formula	space group	functional	result
BaCoO2Br	Cmcm	r2SCAN + spin-orbit coupling	μ_orb of Co (spins ∥ c) 0.093 μB; Co orbital moment for magnetization along the a axis 0.091 μB
Ba3In2P4	Pnnm	r2SCAN+rVV10	electron density-of-states effective mass 0.27 m₀; effective density of states for electrons at T = 300 K 3.5e+18 cm⁻³; energy separation to the next conduction band 0.02 eV; hole effective mass mp* 0.49 m₀; mdh* 1.2 m₀; valence-band effective DOS at 300 K 3.1e+19 cm⁻³
Mg2ScCr3S8	R-3m	r²SCAN	average Mg Bader charge 1.68 e; average Sc Bader charge 1.89 e; average Cr Bader charge 1.44 e; average S Bader charge -1.20 e
Y6GeSb3Se2	C2/m	r2SCAN+rVV10	D(EF) 0.19 per eV per atom
Y6InP2Se3	C2/m	r²SCAN	average Y Bader charge 1.75 e; average In Bader charge -1.87 e; average P Bader charge -2.03 e; average Se Bader charge -1.52 e
CaIrGaAl	Cmc21	r²SCAN	Re εr at 633 nm wavelength -9.9; ε2 at 633 nm 12
La12Ni6Sn	Im-3	r²SCAN	Vzz(La) -5.44 ×10²¹ V/m²; quadrupole asymmetry parameter for lanthanum 0.70; absolute value of eQV_zz/h at the lanthanum nucleus 27.1 MHz; highest pure quadrupole resonance frequency of lanthanum 5.50 MHz; Vzz(Ni) 6.98 ×10²¹ V/m²; quadrupole asymmetry parameter for nickel 0.50
Ni2Pd3Pt3	Pmmm	r²SCAN	formation enthalpy -0.04 eV/atom